Relaxed structures from a DFT study of Au on Si's site next to interstitial Na in Si (Fd-3m)

They can include metastable forms and reference structures, such as a clean host or a free molecule. Learned potentials proposed many of the starting structures, and made any amorphous part.

A periodic cell (AuNaSi255, charge +1, net moment 1 μB), relaxed in r2SCAN:
257
Lattice="-10.8885 10.8885 10.8885 10.8885 -10.8885 10.8885 10.8885 10.8885 -10.8885" pbc="T T T"
Si 9.532 9.534 -9.528
Si 8.174 10.899 -8.171
Si 6.817 9.531 -6.816
Si 8.2 8.17 -5.478
Si 13.606 8.168 -5.451
Si 14.97 4.087 -4.078
Si 6.858 6.797 -4.136
Si 12.25 6.805 -4.089
Si 9.538 9.531 -4.095
Si 6.806 12.245 -4.084
Si 5.525 8.177 -2.804
Si 5.446 2.723 -2.724
Si 10.888 2.719 -2.72
Si 16.329 2.72 -2.721
Si 8.181 5.441 -2.733
Si 13.606 5.446 -2.723
Si 10.893 8.168 -2.73
Si 8.18 10.891 -2.731
Si 5.444 13.605 -2.722
Si 2.718 16.33 -2.717
Si 4.225 6.753 -1.503
Si 4.078 1.378 -1.356
Si 9.532 1.356 -1.357
Si 14.972 1.362 -1.355
Si 1.367 4.112 -1.367
Si 6.83 4.069 -1.372
Si 12.25 4.082 -1.361
Si 17.687 4.087 -1.361
Si 9.537 6.803 -1.369
Si 14.965 6.806 -1.364
Si 6.829 9.522 -1.377
Si 4.085 12.237 -1.363
Si 1.359 14.967 -1.359
Si 6.798 14.964 -1.352
Si 4.062 17.69 -1.34
Si 2.87 7.989 -0.149
Si 0.003 0.011 0.003
Si 5.436 0.01 0.004
Si 10.889 -0.004 0.004
Si 16.335 0.002 0.002
Si 2.716 2.747 0.006
Si 8.179 2.716 0.001
Si 13.607 2.721 0.001
Si 5.483 5.433 -0.013
Si 10.891 5.444 -0.002
Si 16.318 5.441 -0.002
Si 8.181 8.165 -0.006
Si 13.607 8.166 -0.002
Si 5.466 10.882 -0.017
Si 2.727 13.605 -0.005
Si 0.003 16.329 0.003
Si 5.439 16.33 0.004
Si 2.713 19.059 0.009
Si 4.139 9.483 1.336
Si 4.077 -1.354 1.362
Si 9.523 -1.361 1.36
Si 14.975 -1.361 1.362
Si 1.361 1.377 1.361
Si 6.806 1.366 1.358
Si 12.249 1.358 1.361
Si 17.693 1.366 1.364
Si -1.367 4.112 1.367
Si 4.088 4.112 1.355
Si 9.535 4.081 1.36
Si 14.964 4.081 1.362
Au 1.361 6.742 1.361
Si 6.829 6.798 1.356
Si 12.249 6.805 1.361
Na 1.361 9.413 1.361
Si 9.534 9.524 1.361
Si 6.815 12.242 1.362
Si 1.361 12.258 1.361
Si -1.359 14.967 1.359
Si 4.081 14.967 1.363
Si 1.361 17.693 1.361
Si 5.437 -2.72 2.718
Si 2.719 0.01 2.719
Si 8.163 0.002 2.721
Si 13.609 -0.004 2.719
Si 0.005 2.747 2.717
Si 5.449 2.732 2.722
Si 10.892 2.721 2.721
Si 16.32 2.716 2.721
Si 8.18 5.441 2.724
Si 13.607 5.444 2.724
Si 5.48 8.154 2.731
Si 10.891 8.166 2.724
Si 8.177 10.887 2.723
Si -0.006 13.605 2.727
Si 5.458 13.614 2.714
Si -2.717 16.33 2.718
Si 2.719 16.329 2.719
Si 0.009 19.059 2.713
Si 2.803 5.45 2.803
Si 2.795 10.918 2.795
Si -0.148 7.989 2.87
Si 1.362 -1.354 4.078
Si 6.796 -1.356 4.075
Si 12.249 -1.364 4.076
Si -1.356 1.378 4.078
Si 4.075 1.376 4.075
Si 9.527 1.362 4.078
Si 14.966 1.356 4.08
Si 1.354 4.112 4.089
Si 6.812 4.087 4.083
Si 12.248 4.082 4.084
Si 17.668 4.069 4.094
Si 4.131 6.824 4.132
Si 9.534 6.806 4.086
Si 14.962 6.803 4.091
Si 1.336 9.483 4.139
Si 6.825 9.528 4.091
Si -1.364 12.237 4.085
Si 4.133 12.282 4.134
Si 1.363 14.967 4.081
Si -1.341 17.69 4.063
Si 4.075 17.696 4.075
Si -1.504 6.753 4.225
Si 8.156 -2.722 5.431
Si 13.616 -2.724 5.429
Si 0.004 0.01 5.436
Si 5.433 0.006 5.434
Si 10.887 -0.002 5.433
Si 16.341 0.002 5.43
Si -2.725 2.723 5.447
Si 2.722 2.732 5.449
Si 8.169 2.72 5.443
Si 13.61 2.719 5.442
Si 10.892 5.446 5.445
Si -2.723 13.605 5.444
Si 0.004 16.33 5.439
Si 5.431 16.329 5.431
Si -0.014 5.433 5.483
Si 5.477 5.437 5.477
Si 16.318 5.441 5.455
Si -2.804 8.177 5.526
Si 2.731 8.154 5.48
Si 8.179 8.166 5.455
Si 13.606 8.168 5.452
Si -0.017 10.882 5.466
Si 5.466 10.876 5.466
Si 2.714 13.614 5.458
Si 6.784 -4.077 6.784
Si 12.255 -4.09 6.782
Si 4.075 -1.356 6.797
Si 9.519 -1.36 6.785
Si 14.987 -1.366 6.781
Si 1.358 1.366 6.806
Si 6.792 1.365 6.793
Si 12.249 1.354 6.795
Si -1.372 4.069 6.831
Si 4.083 4.087 6.812
Si 9.528 4.087 6.801
Si 14.963 4.076 6.812
Si 1.355 6.798 6.829
Si 6.826 6.811 6.827
Si 12.248 6.805 6.811
Si -6.816 9.531 6.817
Si -1.377 9.522 6.829
Si 4.091 9.528 6.826
Si 9.535 9.532 6.814
Si -4.085 12.245 6.806
Si 1.361 12.242 6.815
Si 6.818 12.253 6.818
Si -1.353 14.964 6.799
Si -4.137 6.797 6.858
Si 8.133 -5.451 8.134
Si 13.624 -5.456 8.127
Si 10.879 -2.735 8.13
Si 8.144 -0.013 8.145
Si 13.627 -0.006 8.145
Si 10.888 -8.157 8.162
Si 5.431 -2.722 8.156
Si 2.72 0.002 8.164
Si 0.001 2.716 8.179
Si 5.442 2.72 8.17
Si 10.896 2.726 8.152
Si -2.734 5.441 8.181
Si 2.724 5.441 8.18
Si 8.179 5.441 8.18
Si -5.479 8.17 8.201
Si -0.006 8.164 8.181
Si 5.454 8.166 8.18
Si 10.892 8.168 8.173
Si -8.171 10.899 8.174
Si -2.731 10.891 8.181
Si 2.723 10.887 8.177
Si 8.177 10.894 8.177
Si 9.535 -9.512 9.535
Si 9.479 -4.065 9.479
Si 1.36 -1.361 9.524
Si 6.784 -1.36 9.52
Si 12.274 -1.405 9.471
Si -1.358 1.356 9.533
Si 4.077 1.362 9.527
Si 9.477 1.394 9.477
Si 1.36 4.081 9.535
Si 6.8 4.087 9.528
Si -1.369 6.803 9.537
Si 4.086 6.806 9.534
Si 9.535 6.807 9.535
Si -9.529 9.534 9.533
Si -4.095 9.531 9.538
Si 1.361 9.525 9.535
Si 6.814 9.532 9.536
Si 10.807 -5.439 10.807
Si 10.815 0.029 10.816
Si 8.161 -8.157 10.888
Si 8.13 -2.735 10.88
Si 0.003 -0.004 10.89
Si 5.433 -0.002 10.888
Si -2.72 2.719 10.889
Si 2.721 2.721 10.892
Si 8.152 2.725 10.896
Si -0.002 5.444 10.891
Si 5.445 5.446 10.893
Si -2.73 8.168 10.893
Si 2.724 8.166 10.892
Si 8.173 8.169 10.893
Si 4.075 -1.364 12.249
Si 1.361 1.358 12.25
Si 6.795 1.354 12.249
Si 4.083 4.082 12.248
Si 1.361 6.805 12.25
Si 6.811 6.805 12.248
Si 6.781 -4.09 12.255
Si 9.471 -1.405 12.275
Si -1.362 4.082 12.251
Si -4.09 6.805 12.251
Si 8.127 -5.456 13.624
Si 5.429 -2.724 13.616
Si 2.718 -0.004 13.61
Si 8.144 -0.006 13.627
Si 0.001 2.721 13.607
Si 5.441 2.719 13.61
Si -2.723 5.446 13.606
Si 2.724 5.444 13.608
Si -0.003 8.166 13.607
Si 5.452 8.168 13.606
Si 1.361 -1.361 14.975
Si 6.781 -1.366 14.987
Si -1.356 1.362 14.972
Si 4.079 1.356 14.966
Si -4.079 4.087 14.971
Si 1.361 4.081 14.964
Si 6.812 4.076 14.963
Si -1.365 6.806 14.965
Si 4.091 6.803 14.962
Si 0.001 0.002 16.335
Si 5.43 0.002 16.342
Si -2.721 2.72 16.33
Si 2.721 2.716 16.32
Si -0.003 5.441 16.319
Si 5.455 5.441 16.318
Si 1.364 1.366 17.693
Si -1.362 4.087 17.687
Si 4.093 4.069 17.669

A periodic cell (AuNaSi255), relaxed in r2SCAN:
257
Lattice="-10.8885 10.8885 10.8885 10.8885 -10.8885 10.8885 10.8885 10.8885 -10.8885" pbc="T T T"
Si 9.535 9.542 -9.528
Si 10.897 8.175 -8.176
Si 8.179 10.911 -8.171
Si 6.821 9.537 -6.817
Si 8.2 8.171 -5.478
Si 13.602 8.172 -5.455
Si 14.966 4.083 -4.084
Si 6.857 6.799 -4.135
Si 12.249 6.805 -4.092
Si 9.539 9.536 -4.1
Si 6.807 12.246 -4.086
Si 4.074 14.962 -4.075
Si 5.52 8.172 -2.799
Si 5.444 2.726 -2.723
Si 8.179 5.44 -2.733
Si 13.604 5.444 -2.726
Si 10.892 8.17 -2.733
Si 8.178 10.889 -2.73
Si 5.441 13.599 -2.72
Si 2.717 16.327 -2.714
Si 4.222 6.744 -1.5
Si 9.531 1.355 -1.357
Si 14.969 1.361 -1.355
Si 6.828 4.071 -1.367
Si 12.249 4.081 -1.363
Si 17.682 4.085 -1.368
Si 9.536 6.804 -1.371
Si 14.963 6.805 -1.366
Si 6.827 9.52 -1.376
Si 4.083 12.226 -1.362
Si 9.53 12.243 -1.356
Si 1.36 14.961 -1.356
Si 6.797 14.962 -1.353
Si 4.066 1.4 -1.344
Si 4.061 17.691 -1.339
Si 2.859 7.958 -0.137
Si 0.004 0.023 0.005
Si 5.43 0.022 0.005
Si 10.888 -0.005 0.004
Si 16.335 0.003 0.004
Si 8.177 2.716 0.001
Si 13.606 2.721 0.002
Si 2.706 2.787 0.015
Si 5.478 5.428 -0.006
Si 10.89 5.444 -0.003
Si 16.318 5.44 -0.004
Si 8.18 8.162 -0.005
Si 13.606 8.164 -0.003
Si 5.461 10.872 -0.009
Si 10.891 10.883 0.001
Si 2.724 13.593 -0.003
Si 8.167 13.606 0.002
Si 0.008 16.326 0.009
Si 5.436 16.327 0.004
Si 4.135 9.458 1.33
Si 9.522 -1.362 1.361
Si 14.975 -1.362 1.361
Si 4.074 -1.346 1.362
Si 1.36 1.397 1.361
Si 6.804 1.37 1.364
Si 12.249 1.358 1.361
Si 17.693 1.37 1.359
Si 4.08 4.139 1.389
Si 9.534 4.082 1.36
Si 14.963 4.082 1.363
Au 1.36 6.687 1.361
Si 6.827 6.798 1.359
Si 12.249 6.804 1.361
Na 1.36 9.368 1.362
Si 9.534 9.523 1.361
Si 1.36 12.237 1.361
Si 6.813 12.238 1.359
Si -1.357 14.961 1.361
Si 4.077 14.961 1.361
Si 1.36 17.694 1.361
Si 5.432 -2.717 2.715
Si 16.343 -2.718 2.718
Si 2.716 0.023 2.718
Si 8.162 0.003 2.719
Si 13.609 -0.005 2.719
Si 5.445 2.741 2.72
Si 10.891 2.721 2.721
Si 16.32 2.716 2.721
Si 0.014 2.787 2.707
Si 8.179 5.44 2.727
Si 13.607 5.444 2.726
Si 5.483 8.15 2.743
Si 10.891 8.164 2.725
Si 8.179 10.886 2.724
Si -0.004 13.593 2.725
Si 5.453 13.607 2.713
Si -2.716 16.327 2.718
Si 2.712 16.326 2.714
Si 2.83 5.535 2.831
Si 2.791 10.894 2.792
Si -0.138 7.958 2.86
Si 6.794 -1.355 4.073
Si 12.249 -1.366 4.076
Si 1.361 -1.346 4.075
Si -1.345 1.4 4.067
Si 4.077 1.382 4.078
Si 9.528 1.361 4.078
Si 14.966 1.355 4.08
Si 1.387 4.139 4.081
Si 6.815 4.085 4.091
Si 12.248 4.081 4.085
Si 17.67 4.071 4.09
Si 9.534 6.805 4.089
Si 14.961 6.804 4.094
Si 1.329 9.458 4.136
Si 6.829 9.527 4.092
Si 12.248 9.526 4.088
Si -1.363 12.226 4.085
Si 4.126 12.269 4.127
Si -4.077 14.962 4.076
Si 1.36 14.961 4.078
Si 6.803 14.971 4.078
Si -1.341 17.691 4.062
Si 4.063 17.696 4.064
Si -1.501 6.744 4.223
Si 4.18 6.812 4.182
Si 8.15 -2.723 5.427
Si 13.615 -2.727 5.43
Si 0.003 0.022 5.431
Si 5.432 0.008 5.433
Si 10.886 -0.002 5.431
Si 16.34 0.001 5.432
Si -2.724 2.726 5.445
Si 2.719 2.74 5.447
Si 8.172 2.719 5.445
Si 13.608 2.717 5.443
Si 10.893 5.444 5.449
Si -2.721 13.599 5.442
Si 8.165 13.607 5.438
Si 0.003 16.327 5.437
Si 5.413 16.329 5.414
Si -0.007 5.428 5.479
Si 5.51 5.438 5.511
Si 16.318 5.44 5.456
Si -2.8 8.172 5.521
Si 2.742 8.15 5.484
Si 8.183 8.166 5.46
Si -0.01 10.872 5.463
Si 5.465 10.873 5.467
Si 2.712 13.607 5.454
Si 6.759 -4.081 6.76
Si 12.251 -4.091 6.782
Si 4.072 -1.355 6.796
Si 9.518 -1.361 6.781
Si 14.985 -1.368 6.783
Si 12.25 1.349 6.797
Si 1.363 1.37 6.805
Si 6.794 1.363 6.795
Si -1.369 4.071 6.829
Si 4.09 4.085 6.817
Si 9.532 4.083 6.807
Si 1.358 6.798 6.829
Si 12.248 6.805 6.815
Si -6.819 9.537 6.823
Si -1.377 9.52 6.828
Si 4.091 9.527 6.83
Si 9.537 9.534 6.816
Si -4.087 12.246 6.808
Si 1.358 12.238 6.814
Si 6.815 12.252 6.816
Si -1.354 14.962 6.798
Si -4.136 6.799 6.858
Si 6.849 6.808 6.851
Si 8.099 -5.451 8.1
Si 13.615 -5.46 8.132
Si 10.867 -2.739 8.127
Si 8.143 -0.015 8.145
Si 13.619 -0.017 8.149
Si 10.89 -8.149 8.164
Si 5.426 -2.723 8.151
Si 2.717 0.003 8.163
Si 0 2.716 8.179
Si 5.444 2.719 8.173
Si 10.896 2.718 8.157
Si -2.735 5.44 8.18
Si 2.726 5.44 8.18
Si 8.196 5.441 8.197
Si -5.48 8.171 8.201
Si -0.006 8.162 8.181
Si 5.458 8.166 8.184
Si 10.895 8.172 8.178
Si -8.172 10.911 8.18
Si -2.732 10.889 8.18
Si 2.722 10.886 8.18
Si 8.177 10.896 8.178
Si 0 13.606 8.168
Si 5.436 13.607 8.166
Si 9.428 -4.077 9.43
Si 9.531 -9.506 9.533
Si 12.221 -6.751 9.529
Si 1.36 -1.362 9.523
Si 6.78 -1.361 9.519
Si 12.28 -1.431 9.476
Si 4.076 1.361 9.529
Si 9.483 1.38 9.484
Si 1.359 4.082 9.535
Si 6.806 4.083 9.533
Si -1.373 6.804 9.537
Si 4.088 6.805 9.535
Si 9.546 6.808 9.547
Si -9.529 9.542 9.536
Si -4.101 9.537 9.54
Si 1.36 9.522 9.535
Si 6.814 9.534 9.538
Si 10.779 -5.355 10.78
Si 10.818 0.005 10.819
Si 8.163 -8.149 10.891
Si 8.126 -2.739 10.868
Si 5.43 -0.002 10.888
Si 2.72 2.721 10.892
Si 8.155 2.718 10.898
Si -0.004 5.444 10.892
Si 5.448 5.444 10.894
Si -8.177 8.175 10.898
Si -2.735 8.17 10.893
Si 2.724 8.164 10.892
Si 8.176 8.172 10.896
Si 9.528 -6.751 12.222
Si 4.075 -1.366 12.25
Si 1.36 1.358 12.25
Si 4.084 4.081 12.249
Si 1.36 6.804 12.25
Si 6.814 6.805 12.249
Si 6.781 -4.091 12.252
Si 9.475 -1.431 12.281
Si 6.796 1.349 12.252
Si -1.364 4.081 12.25
Si -4.094 6.805 12.25
Si 8.131 -5.46 13.617
Si 5.429 -2.727 13.616
Si 2.718 -0.005 13.61
Si 8.148 -0.017 13.62
Si 0.001 2.721 13.607
Si 5.442 2.717 13.61
Si -2.728 5.444 13.606
Si 2.724 5.444 13.608
Si -0.004 8.164 13.607
Si 6.782 -1.368 14.987
Si -1.356 1.361 14.971
Si 4.078 1.355 14.967
Si 1.361 4.082 14.964
Si -1.368 6.805 14.964
Si 4.093 6.804 14.962
Si 2.717 -2.718 16.345
Si 0.003 0.003 16.336
Si 5.43 0.001 16.342
Si 2.72 2.716 16.321
Si -0.006 5.44 16.319
Si 5.455 5.44 16.319
Si 1.357 1.37 17.694
Si -1.37 4.085 17.683
Si 4.089 4.071 17.671

A periodic cell (AuNaSi255, charge -1, net moment 1 μB), relaxed in r2SCAN:
257
Lattice="-10.8885 10.8885 10.8885 10.8885 -10.8885 10.8885 10.8885 10.8885 -10.8885" pbc="T T T"
Si 8.172 10.877 -8.169
Si 6.805 9.524 -6.805
Si 12.247 9.525 -6.807
Si 9.527 12.246 -6.807
Si 10.885 5.445 -5.447
Si 16.33 5.444 -5.444
Si 8.166 8.164 -5.446
Si 13.595 8.152 -5.446
Si 5.444 10.885 -5.445
Si 8.167 13.606 -5.446
Si 4.082 4.085 -4.083
Si 9.534 4.09 -4.081
Si 6.802 6.805 -4.085
Si 12.242 6.798 -4.083
Si 9.525 9.528 -4.086
Si 6.8 12.252 -4.085
Si 4.071 14.98 -4.069
Si 5.446 2.727 -2.72
Si 8.162 5.444 -2.724
Si 13.609 5.439 -2.724
Si 5.433 8.165 -2.732
Si 10.884 8.165 -2.725
Si 8.162 10.892 -2.729
Si 5.439 13.614 -2.723
Si 2.751 16.36 -2.685
Si 9.529 1.363 -1.356
Si 1.36 4.083 -1.358
Si 6.803 4.086 -1.358
Si 12.248 4.08 -1.364
Si 4.064 6.804 -1.377
Si 9.52 6.808 -1.365
Si 14.973 6.802 -1.369
Si 1.358 9.524 -1.356
Si 6.789 9.532 -1.376
Si 4.076 12.252 -1.363
Si 4.086 1.374 -1.347
Si 0.004 0.007 0.01
Si 5.446 0.003 0.008
Si 2.721 2.73 0.011
Si 8.167 2.726 0.005
Si 13.601 2.701 -0.011
Si 19.057 2.715 -0.002
Si 0 5.444 0.002
Si 5.417 5.447 -0.023
Si 10.874 5.434 -0.009
Si 2.718 8.164 -0.001
Si 8.138 8.166 -0.021
Si -0.005 10.855 0.034
Si 5.436 10.891 -0.002
Si 2.711 13.616 -0.006
Si 15.03 4.031 1.302
Si 6.768 6.801 1.332
Si 12.24 6.812 1.319
Si 9.47 9.615 1.273
Si 4.083 -1.36 1.366
Si 9.529 -1.36 1.368
Si 14.969 -1.359 1.364
Si 17.701 1.348 1.36
Si 1.359 1.366 1.369
Si 6.806 1.364 1.368
Si 12.236 1.36 1.368
Si -1.36 4.079 1.36
Si 4.085 4.085 1.367
Si 9.513 4.091 1.373
Si 1.362 6.802 1.365
Si -1.36 9.504 1.384
Si 4.077 9.528 1.361
Si 1.359 12.248 1.361
Si 6.791 12.263 1.358
Si 4.077 14.973 1.359
Si 1.358 17.691 1.356
Si 10.765 8.265 2.622
Si 5.444 -2.724 2.726
Si 10.891 -2.721 2.725
Si 2.722 0.002 2.726
Si 8.166 -0.001 2.729
Si 13.606 0.005 2.726
Si 0.001 2.725 2.729
Si 5.45 2.728 2.733
Si 10.875 2.726 2.736
Si 16.344 2.701 2.731
Si 13.675 5.345 2.658
Si -2.72 5.439 2.723
Si 2.725 5.445 2.726
Si 8.129 5.471 2.693
Si 0.001 8.152 2.737
Si 5.439 8.169 2.718
Si -2.718 10.888 2.725
Si 2.718 10.891 2.722
Si 8.141 10.907 2.723
Si -0.001 13.612 2.719
Si 5.433 13.618 2.723
Si 2.718 16.334 2.719
Si 0 19.052 2.718
Si 9.484 6.8 4.025
Si 9.532 -4.082 4.089
Si 14.97 -4.082 4.082
Si 6.799 -1.364 4.086
Si 12.245 -1.357 4.087
Si 4.083 1.359 4.085
Si 9.51 1.362 4.097
Si 14.964 1.36 4.097
Si -4.081 4.08 4.084
Si 1.363 4.085 4.087
Si 6.82 4.081 4.091
Si 12.22 4.054 4.113
Si -1.361 6.798 4.091
Si 4.088 6.803 4.086
Na 12.239 6.834 4.093
Si -4.074 9.532 4.088
Si 1.363 9.525 4.086
Si 6.793 9.532 4.088
Si -1.357 12.252 4.083
Si 4.074 12.255 4.085
Si 9.52 12.254 4.083
Si -4.08 14.976 4.082
Si 1.357 14.974 4.081
Si 6.802 14.972 4.084
Si -1.362 17.694 4.08
Si 4.079 17.69 4.082
Si 10.887 -5.444 5.446
Si 16.331 -5.444 5.442
Si 8.166 -2.721 5.446
Si 13.607 -2.721 5.441
Si 0 -0.001 5.443
Si 5.41 -0.033 5.448
Si 10.883 0.003 5.449
Si 2.725 2.723 5.445
Si 0.002 5.445 5.447
Si 5.452 5.44 5.444
Si -2.72 8.165 5.449
Si 2.726 8.164 5.444
Si 8.167 8.156 5.412
Si -5.403 10.93 5.444
Si 0.001 10.887 5.444
Si 5.434 10.895 5.44
Si -2.707 13.626 5.442
Si 2.715 13.614 5.443
Si 8.16 13.61 5.446
Si 8.114 2.669 5.477
Si 13.597 2.726 5.457
Si -5.436 5.434 5.458
Si 10.875 10.899 5.457
Au 10.734 5.399 5.598
Si 6.806 -4.085 6.803
Si 12.244 -4.082 6.801
Si 4.06 -1.385 6.804
Si 9.523 -1.36 6.81
Si 14.964 -1.36 6.803
Si 6.758 1.314 6.805
Si 1.361 1.363 6.801
Si 12.235 1.362 6.823
Si -1.363 4.09 6.798
Si 4.087 4.082 6.807
Si -4.079 6.808 6.813
Si 1.364 6.806 6.806
Si 6.831 6.788 6.799
Si 12.308 6.8 6.848
Si -1.359 9.528 6.808
Si 4.091 9.518 6.804
Si 9.535 9.495 6.797
Si 1.363 12.246 6.805
Si 6.807 12.239 6.805
Si -4.056 12.277 6.81
Si 4.083 14.968 6.804
Si 9.455 3.93 6.877
Si -6.717 9.615 6.862
Si 10.887 -8.167 8.172
Si 8.173 -5.445 8.159
Si 13.598 -5.444 8.157
Si 5.443 -2.727 8.164
Si 10.887 -2.721 8.166
Si 2.719 0 8.162
Si 8.158 -0.005 8.174
Si 13.603 -0.001 8.167
Si 0.001 2.738 8.151
Si 5.441 2.715 8.171
Si 10.855 2.669 8.218
Si -2.721 5.444 8.17
Si 2.726 5.446 8.166
Si 8.163 5.397 8.17
Si 5.46 8.15 8.156
Si -5.424 8.166 8.195
Si 0.001 8.164 8.167
Si 10.921 8.156 8.165
Si -8.168 10.907 8.191
Si -2.716 10.892 8.17
Si 2.725 10.877 8.16
Si 8.177 10.87 8.156
Si 0.001 13.606 8.165
Si 5.446 13.604 8.164
Si 6.819 -6.811 9.514
Si 9.53 -4.085 9.526
Si 1.356 -1.356 9.518
Si 6.802 -1.368 9.53
Si -1.366 1.388 9.5
Si 4.078 1.36 9.529
Si -4.086 4.086 9.53
Si 1.362 4.088 9.524
Si 6.787 4.083 9.545
Si 12.242 4.081 9.512
Si -1.359 6.805 9.53
Si 4.089 6.806 9.527
Si 9.533 6.787 9.501
Si -9.533 9.532 9.539
Si -4.068 9.532 9.543
Si 1.361 9.524 9.527
Si 6.811 9.517 9.522
Si 4.084 12.237 9.52
Si 9.527 12.239 9.525
Si 9.527 1.314 9.574
Si -6.777 6.801 9.564
Si 0 0.042 10.847
Si 5.467 -5.442 10.866
Si 2.726 -2.717 10.875
Si 8.169 -2.727 10.889
Si 5.442 -0.002 10.89
Si -2.725 2.727 10.886
Si 2.72 2.726 10.888
Si 8.161 2.715 10.891
Si -5.422 5.447 10.915
Si 0.002 5.445 10.89
Si 5.43 5.439 10.903
Si 10.888 5.44 10.881
Si 8.177 8.15 10.872
Si -8.163 8.169 10.893
Si -2.713 8.165 10.9
Si 2.725 8.166 10.887
Si 0.001 10.885 10.888
Si 5.448 10.879 10.885
Si 6.813 -4.087 12.248
Si 1.357 1.37 12.245
Si 9.525 4.082 12.245
Si 6.805 6.805 12.244
Si 9.528 9.518 12.241
Si 4.081 -1.362 12.251
Si 6.803 1.36 12.255
Si -1.362 4.085 12.25
Si 4.072 4.085 12.26
Si -4.068 6.804 12.268
Si 1.362 6.807 12.251
Si 5.458 -2.717 13.607
Si 2.726 0.014 13.606
Si -0.004 2.724 13.612
Si 5.445 2.726 13.613
Si -2.713 5.444 13.623
Si 2.715 5.444 13.618
Si 8.166 5.446 13.606
Si 5.445 8.166 13.608
Si 4.125 -4.076 14.981
Si 1.358 -1.313 14.974
Si 4.087 1.37 14.975
Si 1.357 4.083 14.976
Si 2.72 2.724 16.336
Si 2.822 -2.624 16.456
Si 1.361 1.365 17.7
Si -1.359 4.08 17.692
